First-principles data

compound, symmetry, case, functional, remark, result
La4Ti3O12, R-3, "Pd substituting for Ti (site 1 of 2), 1 in 6", DFT (PBEsol), -, substitution energy E_sub 8.41 eV
SrLa7 intermetallic, Immm, -, hybrid DFT (HSE06), doubtful: it includes the strain energy of another functional's geometry, formation energy per atom 0.05 eV/atom
Si5CGe4, Cm, "(010) surface, 3.7 Å film", DFT (LDA), doubtful: it includes the strain energy of another functional's geometry, specific surface energy 1.09 J/m²
ordered In0.4Ga0.6Sb, I-4m2, -, DFT (PBEsol), -, arithmetic mean of the Voigt and Reuss shear moduli 25.18 GPa; isotropic Young's modulus in the Voigt–Reuss–Hill (VRH) scheme 64.17 GPa; stiffness matrix element C11 84.48 GPa; stiffness matrix element C12 21.57 GPa; stiffness matrix element C13 35.69 GPa; stiffness matrix element C33 71.52 GPa
WRuCo2 intermetallic, P4/mmm, "W_Ru (q = 0) defect, 32-atom supercell", DFT (r2SCAN), -, average outward displacement of the defect's nearest neighbors 0.015 Å; max. displacement of host atoms 0.051 Å
AsGaIn2P2 (10-10) surface, P-3m1, slab thickness = 9.9 Å, HSEsol, doubtful: it includes the strain energy of another functional's geometry, specific surface energy 0.25 J/m²
MgLa2FeS6, R-3, -, PBEsol+SOC, -, density of states N(E) averaged over approximately EF ± 0.4 eV 0.481 states/eV per atom; largest local spin magnetic moment μ_spin 1.509 Bohr magnetons; maximum absolute local orbital moment 0.067 Bohr magnetons
Al2As3Ga4P3, P-4m2, "In_Ga defect (site 1 of 2), site fraction 1/16", PBEsol0+SOC, -, calculated largest eigenvalue gap in the neighborhood of the Fermi level 2.326 eV; calculated energy gap between occupied and unoccupied states 2.326 eV
orpiment (As2S3), -, "Sb_S defect (site 1 of 3), site fraction 1/24", r²SCAN+D3(BJ), -, total spin moment per cell 1 Bohr magnetons; largest local spin magnetic moment μ_spin 0.359 Bohr magnetons
ordered GaP0.5Sb0.5 (010) surface, Cm, slab thickness = 10.2 Å, DFT (PBEsol), -, E_vac − E_VBM 4.88 eV
O3SbSc, R3m, -, hybrid DFT (HSE06), -, average volume per atom 14.9 Å³ per atom
LiC2HO2 (010) surface, P-1, slab thickness = 4.7 Å, N12, -, specific surface energy 0.25 J/m²
MoPd2 intermetallic, Cmcm, "(001) surface, slab thickness = 11.1 Å", SOGGA, -, density of states N(E) averaged over approximately EF ± 0.2 eV 0.827 states/eV per atom
Hf2S3Se3V, P1, "Vac_Se (q = 0) defect (site 2 of 3), 36-atom supercell", rVV10, -, average outward displacement of the defect's nearest neighbors 0.374 Å; max. displacement of host atoms 0.416 Å
Sb4S2SeTe3, Cm, "sheet, 2 layers", HSE06+D3(BJ), -, conduction-band effective mass 0.15 m0
CMo2N3Ti2, P3m1, -, DFT (PBEsol), -, density of states N(E) averaged over approximately EF ± 0.4 eV 0.436 states/eV per atom; spin polarization ratio near the Fermi energy 0.10 %; largest local spin magnetic moment μ_spin 0.021 Bohr magnetons
Ta4Mo intermetallic, R-3m, -, PET-OMat-S (machine-learned potential), -, formation energy per atom -0.07 eV/atom
calcium iridium germanide (Ca3Ir2Ge4), C2/m, "(010) surface, slab thickness = 6.4 Å", DFT (r2SCAN), -, mean nearest-neighbor separation 2.587 Å; extent of the slab's atomic coordinates along the surface normal 4.658 Å; minimum nearest-neighbour distance 2.342 Å
Sr2MgSn intermetallic, Fm-3m, "(110) surface, slab thickness = 11.3 Å", DFT (LDA), -, work function 3.06 eV
SrMg2Ag4 intermetallic, I4/mmm, "(100) surface, slab thickness = 14.3 Å", hybrid DFT (HSE06), doubtful: it includes the strain energy of another functional's geometry, specific surface energy 0.86 J/m²
cesium silver sulfide (CsAgS3), C2/c, -, MACE-MPA-0 (machine-learned potential), -, formation energy per atom -0.44 eV/atom
CuMoO4-III, P-1, "W substituting for Cu, 1 in 4", DFT (PBEsol), not the ground state, lattice parameter a 4.624 Å; unit-cell edge length b 4.940 Å; cell parameter along the c axis 5.702 Å; mean dopant-site bond length (CN = 4) 1.922 Å; per-atom volume change ΔV/V0 -1.209 %
Y3Zn2Ga intermetallic, C2/m, -, DFT (r2SCAN), -, bulk modulus 68 GPa
Mg3Y3PtCuZn, P3, "neutral Y-on-Mg antisite, 27-atom cell, from the pure elements", PET-OMat-S (machine-learned potential), -, formation energy 0.45 eV